{"compound": "SnBiSbTe4", "system": "sheet", "method": "HSE", "remark": "doubtful", "CBM depth below vacuum [eV]": 4.30}
{"compound": "CdP2SnS6", "space_group": "R-3, No. 148", "system": "sheet, 3 layers", "method": "r²SCAN", "CBM depth below vacuum [eV]": 3.89}
{"compound": "AsP (11-20)", "space_group": "R3m, No. 160", "system": "9.1 Å film", "method": "PBE+D3(BJ)", "CBM depth below vacuum [eV]": 4.69}
{"compound": "Al2NP (11-20)", "space_group": "P3m1, No. 156", "system": "6.9 Å film", "method": "LDA", "CBM depth below vacuum [eV]": 3.94}
{"compound": "SnPbSSe", "system": "sheet", "method": "GGA-PBEsol", "CBM depth below vacuum [eV]": 3.19}
{"compound": "zincblende Si0.5Ge0.5 (110)", "system": "7.8 Å film, hydrogen-capped", "method": "LDA", "CBM depth below vacuum [eV]": 3.55}
{"compound": "MoSSe", "space_group": "P63mc", "system": "sheet, 1 layer", "method": "r²SCAN", "remark": "doubtful", "CBM depth below vacuum [eV]": 3.69}
{"compound": "GaAlO3 (100)", "space_group": "Pmn2_1, No. 31", "system": "6.1 Å film", "method": "GGA-PBE", "remark": "doubtful: the cells may differ in a second way, such as a distortion that only some of them made, so their differences needn't come from the stated change", "CBM depth below vacuum [eV]": 4.05}